Mg2Zn2SnSiO8 (C2/m, #12)
functional: AM05
remark: doubtful: it includes the strain energy of another functional's geometry
energy relative to the composition-weighted average of MgZnSnO4 and MgZnSiO4 in their Imma forms: 23.80 meV/atom